Computed values

| crystal | symmetry | case | theory | result |
|---|---|---|---|---|
| vacancy-ordered double perovskite cesium hexachlorotellurate(IV) | - | +1% biaxial strain parallel to (001) | CHGNet 0.3.0 (machine-learned potential) | energy relative to the unstrained cell 0.180 meV/atom; mean in-plane stress, positive in tension 0.078 GPa |
| TaWCN | Pmm2, #25 | - | PBEsol | formation energy -0.76 eV/atom |